Computed values

MgGe0.625Si0.375As2 (I-42d), disordered solid solution by r²SCAN -> enthalpy of formation -0.4 eV/atom
corundum-type In2S3(01-12) slab, S termination above In, from the bulk band edges by r²SCAN -> ionization potential 6.4 eV
BeP2O6 (C2221), (100) surface, ending in half a plane of O over half a plane of P, 2 O, half a plane of O and Be2P by r²SCAN -> energy of filled surface states above the top of the valence band 1.59 eV, offset of the empty surface band minimum below the bulk CBM 2.35 eV, azimuthally averaged tensile surface stress 1.0 N/m
Ca3IrO6 (P21/c), (001) surface, ending in O over 2 Ca, from the bulk band edges by r²SCAN -> ionization potential 4.5 eV
Y2ZnS4 (Pnma), neutral S vacancy, site 8d at 0.17 0.52 0.25, S-rich by r²SCAN -> defect formation energy 4.1 eV
ZnBe3Se4 (P-43m), aluminum atom occupying a zinc lattice site (AlZn) by HSE06 -> (−/+) transition level above the valence band 3.38 eV, (−/+) transition level below the conduction band 0.18 eV
Mg(NH3)2Cl2 (C2/m), oxygen atom occupying a chlorine lattice site (OCl) by r2SCAN+rVV10 with HSE06 band edges (remark: The perfect crystal gains by a distortion that a defect or a carrier set off in another calculation, so it is probably unstable at 0 K, and these numbers are for the undistorted form) -> no. of unpaired e⁻ (charge +1) 0.00, no. of unpaired e⁻ (charge 0) 1, no. of unpaired e⁻ (charge -1) 0.00
CuTiPSe5 (P-1), titanium on the copper site (TiCu), 2i site, fractional coordinates 0.04, 0.35, 0.37, growth regime where this defect forms most readily by r2SCAN+rVV10 with HSE06 band edges (remark: further charges may be stable) -> ΔHf (EF = E_VBM + Eg/2) 2.07 eV
PdGeTe3 (C2/m) by r2SCAN+rVV10 -> enthalpy of formation -0.2 eV/atom
BaAg2SnSeS3 (P1), missing silver atom (VAg), Wyckoff position 1a (0, 0, 0) by HSE06 -> (−/0) acceptor level above the valence band 0.04 eV, (−/0) acceptor level below the conduction band 1.17 eV
Zr2AsSe6 (C2/m) by r2SCAN+rVV10 -> energy of exfoliation 17.4 meV/Å^2, E_exfol/atom 71 meV atom⁻¹, exfoliation energy for a more favorable stacking order 19.4 meV/Å^2, density of states D(EF) of the free-standing layer 0.33 per eV per atom, monolayer work function 6.08 eV
SrTiSiO5 (C2/c), missing oxygen atom (VO), at (0.19, 0.43, 0.9), Wyckoff 8f, defect E_form minimized over allowed chemical potentials by r2SCAN with HSE06 band edges (remark: further charges may be stable) -> charge-state +2 formation energy (EF at the VB maximum) -6.92 eV